GaAl$_{2}$InAs$_{3}$Sb [Cm, monoclinic], Cm order with 46% unlike pairs by HSE (remark: doubtful: it includes the strain energy of another functional's geometry) → energy relative to the Cm order with 54% unlike pairs 0.149 meV/atom